First-principles data

rev-vdW-DF2 predicts that Ir(hfac)(CO)2* → Ir(CF3C(O)CC(CF3)O)(CO)2* + H* on Ir(111) + 4.3 C2H5/nm² (1.61 nm² cell, hfac: hexafluoroacetylacetonate) (remark: the barrier may be too high, as the path starts above the reactants' lowest state) has a d(C–H) at the transition state for the bond being cleaved of 1.50 Å, a modulus of the imaginary harmonic frequency of the transition structure on a rigid slab of 1047 cm⁻¹, a net Bader charge on the adsorbate in the activated complex of -0.86 e and a zero-point energy contribution to the forward activation barrier of -0.23 eV. r2SCAN gives Hf at the Ru(0001)/O-terminated α-quartz SiO2(0001) coincidence interface (most stable interstitial site, 0.82 nm² per solute atom, 13:4 coincidence of surface unit cells, 13.9° in-plane rotation, strain in SiO2 of -0.9% and -0.9%) (remark: not checked against measurements; an idealized interface, with no sites tried inside the SiO2) an energy of the segregated solute minus that of the solute on a substitutional site in bulk Ru of -3.92 eV. r2SCAN ΔSCF on r2SCAN+rVV10 geometries predicts that an O atom (in O3Ru; bonded to Ru, and to Si and Co of the surface) of reacted RuO4 (split into O3Ru (on Co and Si) and O (on Co and Si)) on clean Si-Co-Si trilayer-terminated CoSi2(111) (areal coverage of 0.91 per square nanometer) (remark: not checked against measurements; other products may be lower) has a BE(O 1s) + Φ(adsorbate-free surface) − BE(O 1s, O bonded to Ru in RuO4 gas) of -3.65 eV, an O 1s BE shift, initial-state part (adsorbate-free surface WF added, reference: O bonded to Ru in gas-phase RuO4) of -0.93 eV and an O 1s BE shift due to final-state effects, referenced to O bound to Ru in RuO4 vapor (WF of the adsorbate-free surface added to the BE) of -2.72 eV. LDA predicts that polar orthorhombic (Pca21) HfO2 with Tm on 6.25% of the cation sites and compensating vacancies on 1.56% of the O sites (stress-free, one quasi-random Hf30Tm2O63 cell, uniform polarization reversal with oxygen crossing the cation planes, through Pbcm) (remark: the same calculation in r2SCAN+rVV10 missed its lab check; real films switch at far lower fields) has an intrinsic Ec from the steepest slope of the path (forward) of 19.8 MV/cm and a homogeneous-switching coercive field from the path's steepest slope, backward of 18.7 MV/cm. r2SCAN with HSE06 band edges predicts that fluorine in an interstitial position in α-quartz GeO2 (remark: a lower state may be missing; the host's gap may be too narrow) has a (0/-1) acceptor level above the valence band of 2.25 eV and a (0/-1) acceptor level below the conduction band of 3.23 eV. r2SCAN predicts that an O atom (bonded to 3 In; 2.68 Å from the defect) at an O vacancy holding one H (charge -1; as H on metal; the missing O was bonded to 3 In; nearest metals In at 1.8 Å, In at 2.2 Å, In at 2.2 Å, In at 2.9 Å and In at 3.6 Å) in a-InGaZnO (In:Ga:Zn = 10:1:1) (remark: not checked against measurements; a learned potential made the glass; it may ionize in a larger cell; metals trap two of the electrons, and in HSE06 such forms are almost never as stable as charge +1; without the cell's charged background, about 0.2 eV higher per unit of positive charge; with the core hole its sign may differ) has an initial-state O 1s core-level shift (CLS) from the mean O binding energy in the defect-free film of -0.04 eV and an O 1s BE shift (initial state only, same atom, defective minus pristine) of -0.13 eV. HSE06 on r2SCAN+rVV10 geometries gives GaN in the NaCl (B1) structure containing 12.5% magnesium and 12.5% germanium on the metal sites (fully relaxed, single Ga36Mg6Ge6N48 SQS) (remark: not checked against measurements) a valence-band-edge shift from the wurtzite phase, referenced to the anions of -0.24 eV and a CBO with respect to the wurtzite phase (anion-aligned, positive if higher than in wurtzite) of -0.76 eV. RPBE//rev-vdW-DF2 gives the reaction AlH(CH3)2* + CuCl* → AlH(CH3)2Cl* + Cu* on Al/Cu-terminated θ-CuAl2(101) (remark: further bonds break past the saddle) a transition-state energy relative to the separately adsorbed reactants of 0.25 eV. HSE06 on r2SCAN geometries predicts that an In atom (bonded to 6 O; 3.59 Å from the defect) at an O vacancy holding one H (charge -1; as H on metal; the missing O was bonded to 4 In; nearest metals In at 1.7 Å, In at 2.4 Å, In at 2.4 Å, In at 2.8 Å and Zn at 3.4 Å) in amorphous oxide of In and Zn in the atomic ratio 5:1 (remark: such values missed their lab check, which had only other elements; a learned potential made the glass; metals trap two of the electrons, and in HSE06 such forms are almost never as stable as charge +1) has a ¹¹⁵In quadrupolar coupling constant C_Q of 155 MHz. ωB97X-D3(BJ) gives the reactant-side complex (gas-phase addition, MoO2Br2 + HCOOH → MoO(HCOO)(OH)Br2) (S = 0) a distance between the H and O atoms whose bond is broken in the reaction of 0.99 Å, a Mayer bond index of the H-O bond that the reaction cleaves of 0.92, a Mo–O distance (bond formed in the reaction) of 2.46 Å, a Mayer bond order of the new Mo–O bond made by the reaction of 0.23, a H–O distance (bond formed in the reaction) of 1.79 Å and a Mayer bond order of the new H–O bond made by the reaction of 0.06. PBEsol ΔSCF on r2SCAN+rVV10 geometries predicts that an O atom (in C4H14N2OZr; bonded to H and Zr; accepting an H bond from O, donating an H bond to O) of the adsorbed product of the step O-Zr(NMe2)3* + H2O → O-Zr(NMe2)2(OH)* + HNMe2 (earlier: Zr(NMe2)4 binds at O-H and loses NMe2 as HNMe2) on amorphous Ta2O5 with 4.7 OH per nm² (coverage 0.79 per nm²) (remark: its lab check passed, but had no case like this; one small patch, and a learned potential made the glass; the surface is metastable, as it has a lower form; one NMe2 had taken a further hydrogen beforehand, which the equation doesn't show; the product may have lower forms) has an O 1s binding energy (referenced to the vacuum level of the adsorbate-free surface, calibrated to one measured line) of 536.04 eV and an O 1s core-level shift with respect to the substrate line of 0.70 eV. BEEF-vdW on rescaled rev-vdW-DF2 geometries predicts that the Si-terminated hexagonal MoSi2(10-11) surface with one Si atom 2.7 Å below it replaced by Ir (remark: the same calculation in rev-vdW-DF2 missed its lab check on pure metals) has a substitution energy of Ir for Si relative to bulk Ir and bulk Si of 1.22 eV and a segregation energy relative to the equivalent site 4.5 Å below the surface (negative if this site is favored) of -0.59 eV. TASK on r2SCAN geometries gives Zn2SnO4 (P4122) with Mo on 3.12% of the Zn sites (7.7×10²⁰ cm⁻³) (periodic array of neutral dopants, site beside 6 O, at the undoped r2SCAN lattice, no spin-orbit coupling) (remark: not checked against measurements) a dopant-induced VB edge shift (host-core reference) of -0.033 eV, a remaining spectral weight at the top of the valence band of 90 %, a Mo share of the VB edge of 0.1 %, an energy of the minority-spin valence band edge relative to the majority-spin edge of 0.016 eV, a conduction-band shift ΔEc relative to the undoped crystal, aligned at the host cores of -0.034 eV and a fraction of spectral weight preserved at the conduction band edge of 99 %. LDA predicts that (Hf, C)-codoped Al0.75Sc0.25N in the layered hexagonal structure (buckling fixed at zero, 2.08% cation and 2.08% anion substitution, respectively) (fully relaxed, single Al35Sc12HfCN47 SQS) (remark: not checked against measurements) has a lattice parameter a of 3.386 Å and a c-axis lattice parameter of 4.222 Å. ωB97M-V/C-PCM//B3LYP-D4 predicts that NH2O⁻ attack on GeH3-H in water leading to Ge–H cleavage (3 more waters included explicitly, 1 mol dm⁻³ etchant, proceeds directly with no adduct) (remark: this method missed its lab check) has a free energy of the pre-reaction complex with respect to the isolated reactants at 25 °C of 30.1 kJ/mol, a Gibbs energy with respect to the infinitely separated reactants of the intermediate with the bond cleaved and a new group attached to the centre at 25 °C of 119.8 kJ/mol, a ΔG of TS2 vs. separated reactants (H transfer, 25 °C) of 117.4 kJ/mol and a G(product complex) − G(separated reactants) at 25 °C of 12.4 kJ/mol. r2SCAN gives a Zn atom (bonded to 4 O; 2.23 Å from the defect) at an O vacancy (charge +2; the missing O was bonded to 2 Ga and 2 Zn; nearest metals Ga at 1.9 Å, Zn at 2.2 Å, Zn at 2.3 Å, Ga at 3.3 Å and Zn at 3.6 Å) in amorphous oxide of Ga and Zn in the atomic ratio 1:1 (remark: such values missed their lab check; a learned potential made the glass; includes a lasting rearrangement of the glass) a QCC C_Q for Zn-67 of 41.3 MHz and an electric-field-gradient (EFG) asymmetry η of 0.67. r2SCAN+rVV10 predicts that the reaction Si-H + CH3OH → Si-OCH3 + H2 of one molecule with one Si-H bond in hydrogenated amorphous silicon (a-Si:H) containing 10% hydrogen (H12Si108 supercell) (cleaving one typical 1.5 Å bond, attacked Si center with r_Si–H = 1.50 Å and r_Si–Si = 2.38/2.39/2.41 Å, leaving H coordinated by 1 Si) (remark: a learned potential made the glass; some cells of the glass have a lower form) has a ZPE correction to the energy of the unreacted molecule next to the bond (relative to the free gas and bare glass) of 0.04 eV, a ΔE_ZPE at the TS (vs. free gas + empty glass) of -0.06 eV and a ΔZPE of reaction (free gas + empty glass → reacted glass + gas-phase by-product) of -0.16 eV. optB88-vdW//rev-vdW-DF2 predicts that AlF3 on Al-terminated Al3Ta(110) with 8.6 C atoms per nm² preadsorbed (1.4 nm² surface supercell) (remark: the same calculation in rev-vdW-DF2 missed its lab check on clean surfaces; the surface itself rearranges; the layer rearranges into a lower form than its reference; the layer has a lower arrangement that the search missed; may include a further rebuilding of the surface) has a chemisorption or physisorption energy (negative if bound) of -3.04 eV. RPBE//rev-vdW-DF2 gives HI(ads) → H(ads) + I(ads) over Ru(0001) at 9.8 nm⁻² CO precoverage (1.02 nm² surface supercell) (remark: the clean surface's value is doubtful; the saddle is mainly another motion than the bond's breaking) a difference in gas-referenced transition-state energy between the covered and clean surfaces (covered − clean) of 0.79 eV. optB88-vdW//rev-vdW-DF2 predicts that Al(N(CH3)2)(Me-amd) adsorbed on Al/Ru-terminated RuAl(110) (Me-amd: N,N'-dimethylacetamidinate) (remark: the same calculation in rev-vdW-DF2 missed its lab check) has a formation energy relative to Al(s), CH4(g), NH3(g) and H2(g) of 2.15 eV. r2SCAN+rVV10 predicts that one H2 molecule in Si52N56H16 model of Si-rich a-SiN:H with 13% hydrogen content (lowest-energy interstitial site of one cell, centre 2.24 Å from the nearest pristine host atom, shortest nonbonded contact H···H 2.16 Å, static configuration) (remark: the glass is a bond-switching model) has a highest harmonic frequency of the guest (host atoms fixed) of 4310 cm⁻¹, a 2nd highest harmonic vibrational wavenumber of the guest in the rigid glass of 400 cm⁻¹, a 3rd highest harmonic normal-mode frequency of the gas species with the glass network fixed of 260 cm⁻¹, a 4th highest harmonic frequency from the guest-only partial Hessian of 240 cm⁻¹ and a 5th highest harmonic frequency from the guest-only partial Hessian of 210 cm⁻¹. r2SCAN+rVV10 predicts that a loss peak (mostly the antisymmetric Si-O stretch of O bonded to two Si) in the infrared difference spectrum (after less before, reacting groups only, field normal to the surface, 20 cm-1 line width) of the step Si-O-H* + HfCl4 → Si-O-HfCl3* + HCl (earlier: SiCl4 binds at O-H and loses Cl as HCl, then H2O replaces the grafted group's Cl with OH, releasing HCl (three times)) on (101)-oriented alpha-cristobalite SiO2 with 4.9 Q3 Si-OH surface sites per nm² (1.6 nm² supercell) (remark: such values missed their lab check in r2SCAN+rVV10; the product may have lower forms) has a harmonic frequency of 1197 cm⁻¹. HSE06 gives a hydrogen–hydrogen defect pair (H_i–H_i) in theta-Al2O3 (charge -1, spin 1/2, about C1 symmetry, nucleus: H with 1 O at 1.50 Å, part of the defect and with the most spin) (remark: this charge is never the stable one) a smallest-magnitude principal value of the ¹H hyperfine tensor of 831 MHz, a ¹H hyperfine parameter A2 (principal values ordered by magnitude) of 844 MHz and a largest-magnitude eigenvalue of A(¹H) of 866 MHz. HSE06 on r2SCAN geometries predicts that an O atom (bonded to 1 Ga and 3 Zn; 3.21 Å from the defect) at an O vacancy holding one H (charge +1; as H on metal; the missing O was bonded to 1 Ga and 2 Zn; nearest metals Ga at 1.7 Å, Zn at 1.9 Å, Zn at 3.3 Å, Zn at 3.3 Å and Ga at 3.3 Å) in amorphous oxide of Ga and Zn in the atomic ratio 1:2 (remark: such values missed their lab check; a learned potential made the glass; the sign means little, as η is near 1) has a ¹⁷O C_Q of 2.80 MHz. HSE06 predicts that N on O's site with added H near the interface of amorphous SiO2 on amorphous InGaZnO4 (1.1 Å into the amorphous InGaZnO4 from interface 2) (remark: one site in one model) has a net spin moment of the cell at charge 0 of 0.00 Bohr magnetons. CCSD(T)//ωB97X-D3(BJ) predicts that the gas-phase ion-pair formation e⁻ + BCl2(NHtBu) → BCl2⁻ + NHtBu⁺ (rearranged) + e⁻ (remark: not checked against measurements) has a 0 K thermochemical limit for the reaction of 9.18 eV. r2SCAN + T-matrix and Boltzmann transport gives aluminum in an interstitial position in 4H-CSi (polytype 4H, defect charge +1, excl. free-carrier scattering, directional avg.) (remark: this method missed its lab check on dopants that give free carriers; the defect's scattering is probably a little low) a κL at 300 K with 1 × 10¹⁷ defects/cm³ of 428 W/(m·K), a lattice thermal conductivity at 300 K for a defect concentration of 1 × 10¹⁸ cm⁻³ of 419 W/(m·K), a kL (300 K, defect conc. 1e19 cm⁻³) of 357 W/(m·K) and a κ_latt(300 K) at a defect concentration of 1×10²⁰ cm⁻³ of 206 W/(m·K). r2SCAN+rVV10 predicts that planar-constrained hexagonal h-GaN with 8.33% of the cations replaced by Ca and 8.33% by Si (film constrained in plane to the (0001) net of the wurtzite phase, equibiaxial strain +2%, alloy modeled by one Ga40Ca4Si4N48 SQS) has an effective CN of Ga of 3.3, an average bond length of Ga of 1.898 Å, an effective CN of Ca of 4.3, an average bond length of Ca of 2.198 Å, an effective CN of Si of 3.8 and an average bond length of Si of 1.789 Å. rev-vdW-DF2 predicts that the band of the antisymmetric C-H stretch of CH3 bonded to N (2 modes per cell) at the reacting site before the step NMe2* + H* → HNMe2 (earlier: HNMe2 dissociates at a bond to H) on clean Mo(110) (1.1 nm² supercell) (remark: such values missed their lab check in r2SCAN+rVV10) has an ω_harm (intensity-weighted mean) of 2941 cm⁻¹. optB88-vdW//rev-vdW-DF2 predicts that SiH3SiH2SiH2 adsorbed on Ru/Si-terminated CsCl-type RuSi(110) precovered with 2.1 tmm per nm² (0.97 nm² cell, tmm: trimethylenemethane) (remark: the same calculation in rev-vdW-DF2 missed its lab check on clean surfaces; the surface itself rearranges; an adsorbate has partly split) has a ΔEf [SiH4(g)/H2(g) reference] of -3.10 eV and a ΔE_ads relative to the clean surface (positive = weaker adsorption) of -0.16 eV. r2SCAN gives complex of one oxygen vacancy and 2 hydrogen atoms near the a-La2O3/a-SiO2 interface (at a depth of 6.0 Å in amorphous SiO2 from interface 1) (remark: one site in one model; shallow levels aren't counted; the passivant doesn't stay bonded at the defect; includes a wider rearrangement of the stack) a stable charge state at the VBM of amorphous La2O3 of 4 e and a stable charge state with the Fermi level at the conduction band minimum of a-La2O3 of 0.00 e. PBE0-D3(BJ)//ωB97X-D3(BJ) predicts that the gas-phase dissociative ionization e⁻ + MgCp(OSiMe3) → MgCp + OSiMe3⁺ (rearranged) + 2 e⁻ (remark: not checked against measurements) has a 0 K thermochemical limit for the reaction of 10.78 eV.